Ag$_{2}$Ge [P-1] by DFT-HSE06 => volume per atom 17.9 Å³/atom